{"formula": "barium–gold neutral-atom pair in isolation", "case": "pair energy minus the sum of the isolated-atom energies, lowest state found", "xc": "scalar-relativistic MP2", "remark": "not checked against measurements", "interaction energy (1 Å apart) [eV]": 356.3, "interaction energy (1.1 Å apart) [eV]": 225.0, "interaction energy (1.2 Å apart) [eV]": 143.5, "interaction energy (1.3 Å apart) [eV]": 92.33, "interaction energy (1.4 Å apart) [eV]": 59.70, "interaction energy (1.5 Å apart) [eV]": 38.55}
{"formula": "chlorine–technetium neutral-atom pair in isolation", "case": "pair energy minus the sum of the isolated-atom energies, lowest state found", "xc": "scalar-relativistic r²SCAN", "remark": "not checked against measurements", "interaction energy (0.6 Å apart) [eV]": 768.1, "interaction energy (0.7 Å apart) [eV]": 468.7, "interaction energy (0.8 Å apart) [eV]": 291.4}
{"formula": "nickel–barium neutral-atom pair in isolation", "case": "pair energy minus the sum of the isolated-atom energies, lowest state found", "xc": "scalar-relativistic r²SCAN", "remark": "not checked against measurements", "interaction energy (0.3 Å apart) [eV]": 9388.1, "interaction energy (0.35 Å apart) [eV]": 6303.4, "interaction energy (0.4 Å apart) [eV]": 4421.7, "interaction energy (0.45 Å apart) [eV]": 3114.9, "interaction energy (0.5 Å apart) [eV]": 2220.7, "interaction energy (0.6 Å apart) [eV]": 1212.0}
{"formula": "an isolated pair of neutral Mn and Hg atoms", "case": "lowest electronic state found, relative to the separate atoms", "xc": "scalar-relativistic ωB97M-V", "remark": "not checked against measurements", "interaction energy (1.3 Å apart) [eV]": 52.11, "interaction energy (1.4 Å apart) [eV]": 35.88, "interaction energy (1.5 Å apart) [eV]": 24.91, "interaction energy (1.6 Å apart) [eV]": 17.03, "interaction energy (1.8 Å apart) [eV]": 7.979, "interaction energy (2 Å apart) [eV]": 3.772}